Formula & Space group & System & Functional & Remark & Result \\
\hline
monoclinic TiSnO$_{3}$ & P2$_{1}$/m & Ti self-interstitial & r2SCAN+rVV10 with HSE06 band edges & further charges may be stable & zero-phonon line (ZPL) for hole capture at q = +2 1.68 eV; d$_{FC}$ (hole capture, initial charge state +2) 0.63 eV; avg. phonon energy (h⁺ capture at q = +2) 69 meV; S (Huang–Rhys, lower bound) for h⁺ capture at q = +2 9.1; classical NMP hole-capture barrier (initial charge state +2) 0.44 eV; photoluminescence peak energy for radiative recombination of a valence-band hole with the defect in charge state +2 1.05 eV \\
hexagonal BaGa(BO$_{3}$)F$_{2}$ & P6$_{3}$/m & N-for-O substitution & HSE06 hybrid DFT & - & acceptor ionization energy (−1/0) 3.15 eV; charge-state transition level (−1/0) under the CBM 4.06 eV \\
Sc6Ga2O & Fm-3m & (111) surface, ending in Sc3Ga over Sc3Ga & r2SCAN meta-GGA & - & workfunction 3.57 eV \\
cubic LiAlSi & F$\bar{4}$3m & (100) surface, LiAl-terminated, with Si beneath, from the bulk band edges & r2SCAN meta-GGA & - & ionization potential (IP) 3.35 eV \\
rhombohedral VFe$_{4}$AlSi$_{2}$ & R$\bar{3}$m & (0001) surface, terminated by a half layer of Fe, with Al beneath, from the bulk band edges & HSE06 hybrid DFT & - & ionization potential (IP) 4.62 eV \\
Te & C2/m & (110) surface, ending in Te over Te and Te & r2SCAN+rVV10 & - & isotropic surface stress f (tensile positive) 0.6 N/m \\
Ba2RuH6 & Fm-3m & (111) surface, ending in Ba over 3 H, from the bulk band edges & HSE06 hybrid DFT & - & E$_{vac}$ − E$_{CBM}$ 0.40 eV \\
hexagonal CaP & P$\bar{6}$2m & (10$\bar{1}$1) surface, terminated by a half layer of Ca, with CaP beneath, from the bulk band edges & r2SCAN meta-GGA & - & ionization potential (IP) 2.74 eV \\